Fe₁₃Pt₃ [Amm2, no. 38], (031) surface
functional: DFT-r2SCAN
surface energy per unit area: 2.39 J m-2

pseudobrookite ferric titanate
functional: r2SCAN+U
total magnetic moment per atom: 0.00 μ_B/atom

LiSr₇Bi₃Te₃ [R3, no. 146]
functional: r2SCAN+rVV10
total magnetic moment per atom: 0.00 μ_B/atom

YBiTe₃ [R3m, no. 160]
functional: r2SCAN+rVV10
mass per unit volume: 6.55 g/cc
atomization energy per atom: 3.83 eV atom⁻¹
expt.: YBiTe3 (Bi2Te2S type, R-3m): density 6.78 g/cm³ (directly measured density)

Nb₄O₇ [P1̄, no. 2]
functional: DFT-r2SCAN
total magnetic moment per atom: 0.00 μ_B/atom

TaMoB₂ [C2/m, no. 12]
functional: DFT-PBEsol
mass per unit volume: 11.66 g/cc
signed distance to the hull of all other phases (positive above): 15 meV per atom
DOS(E_F): 0.41 per eV per atom

AgBi2NbTe2O10 [P-1]
functional: DFT-HSE06
calculated lowest direct bandgap: 3.81 eV
calculated electronic band gap E_g with SOC included: 3.30 eV
mass per unit volume: 6.96 g/cc
signed distance to the hull of all other phases (positive above): 70 meV per atom

Ti₂Si [P6₃/mmc, no. 194]
functional: DFT-r2SCAN
atomic volume: 15.0 A^3/atom

magnesium scandium selenide [Pmma, no. 51]
functional: DFT-r2SCAN
atomic volume: 24.0 A^3/atom

cadmium tin arsenide [Pbam, no. 55]
functional: r2SCAN+rVV10
ΔE_f: -0.12 eV atom⁻¹
expt.: CdSnAs2 (I-42d): formation enthalpy -60.7 kJ/mol

Ba2GeN2 [P42/mbc], (001) surface
functional: DFT-r2SCAN
ionization potential: 2.20 eV

Ca₂Pt₃O₈ [R3̄m, no. 166]
functional: DFT-r2SCAN
ΔE_f: -1.54 eV atom⁻¹

TaReO₆ [P2₁, no. 4]
functional: DFT-r2SCAN
atomic volume: 13.3 A^3/atom

hafnium carbonate [P2₁/c, no. 14]
functional: DFT-r2SCAN
K_0: 26 GPa

LuCuSe₂ [P2/m, no. 10]
functional: DD-r2SCANH with spin-orbit coupling
calculated bandgap: 1.70 eV

K₄Zr₃Se₆ [R3̄m, no. 166], (0001) surface
functional: r2SCAN+rVV10
E_vac − E_F: 3.04 eV

Ca₃Si₂B₁₅ [Cmmm, no. 65]
functional: DFT-r2SCAN
shear modulus G: 78 GPa
modulus of elasticity: 196 GPa

ZnMo2O7 [P21/c], neutral O vacancy
functional: DFT-r2SCAN
total magnetic moment difference (cell with one vacancy minus perfect cell): 0.00 Bohr magnetons

TaOsIr [Pnma, no. 62], (010) surface
functional: DFT-r2SCAN
E_vac − E_F: 4.99 eV

Ba₃GaN₃ [Cmcm, no. 63]
functional: DFT-HSE06
calculated lowest direct bandgap: 1.57 eV

BiSn2Te4 [R-3m]
functional: r2SCAN+rVV10
mass per unit volume: 6.89 g/cc
signed distance to the hull of all other phases (positive above): 12 meV per atom
atomization energy per atom: 3.04 eV atom⁻¹
DOS(E_F): 0.40 per eV per atom

TlBaBi2Nb3O12 [R32]
functional: DFT-r2SCAN
K_0: 48 GPa

Ba₁₅Sr₈EuAs₁₆ [P1, no. 1]
functional: r2SCANh
atomic volume: 41.1 A^3/atom

Li₇Sr₄CuSi₄O₁₆ [P2, no. 3]
functional: DFT-r2SCAN
total magnetic moment per atom: 0.00 μ_B/atom